As substituted for Si at the (211) twin boundary of C11b-type WSi2, substituting on the most open Si site, one solute atom per 0.85 nm² by r2SCAN (remark: not checked against measurements) => solute segregation energy, referenced to a substitutional site in bulk WSi2 (negative values favour segregation) -0.65 eV